Simulation summary

r2SCAN predicts that vacancy-assisted Na migration in tetragonal MoSi2 (#139) (Si-site substitutional–vacancy pair, vacancy also on the Si site) has a net atomic charge of Na from Bader analysis, lowest-energy state of 0.75 e, a magnetic moment of Na in the lowest-energy state of 0.0 μB, a defect relaxation volume in the ground state of 4.3 Å^3, a d_min(Na-Mo) in the lowest-energy configuration of 2.61 Å and a d_min(Na-Si) in the lowest-energy configuration of 2.61 Å.
r2SCAN predicts that interstitial Na diffusion in cubic TiN (#225) has a net atomic charge of Na from Bader analysis, lowest-energy state of 0.73 e, a magnetic moment of Na in the lowest-energy state of 0.0 μB, a defect relaxation volume in the ground state of 17.6 Å^3, a d_min(Na-N) in the lowest-energy configuration of 1.99 Å and a d_min(Na-Ti) in the lowest-energy configuration of 2.19 Å.
r²SCAN+rVV10 gives single Na atom on freestanding monolayer 1H-MoTe2 with an O_Te substitutional defect in the upper face (at its adsorption site for approach from above) a Na Bader charge of 0.91 e, a μ_Na (Hirshfeld) of 0.00 μB, a total magnetization of 1 μB, a shortest Na–O interatomic distance of 2.18 Å and a shortest Na–Mo interatomic distance of 3.38 Å.
r²SCAN+rVV10 gives one Na atom on free-standing graphene with a divacancy whose 4 rim atoms each carry one H (where it lands) a Na Bader charge of 0.93 e and a shortest Na–C interatomic distance of 2.57 Å.
r2SCAN predicts that Na_Al in tetragonal Al2Cu (#140) has a net Bader charge of sodium of 0.76 e, a local magnetic moment on Na of 0.0 μB, an Ω_rel of 8.4 Å^3, a d_min(Na-Cu) of 2.72 Å and a d_min(Na-Al) of 2.92 Å.
r2SCAN predicts that an isolated Na atom dissolved in low-density a-SiO2 (charge: +1, configurational average over supercells) (remark: the glass is a bond-switching model) has a Na Bader charge, transition-state configuration of migration of 0.94 e, a net spin moment at the migration saddle point of 0 μB, a nearest-neighbour distance of Na at the migration saddle point of 2.43 Å and a strain energy of the glass at the transition state of migration of 0.34 eV.
r2SCAN predicts that an extra Na atom in amorphous Nb2O5 (charge +1, mean over cells) (remark: a learned potential made the glass) has a QTAIM charge of Na at the start of migration of 0.91 e, a N↑ − N↓ in the initial state of migration of 0 μB, a closest-atom distance from Na at the starting site for migration of 2.26 Å and a lattice strain energy of the amorphous network before the migration jump of 0.34 eV.
r2SCAN predicts that Na_Ir in cubic Ir (#225) has a net Bader charge of sodium of 0.76 e, a local magnetic moment on Na of 0.0 μB, an Ω_rel of 1.0 Å^3 and a d_min(Na-Ir) of 2.74 Å.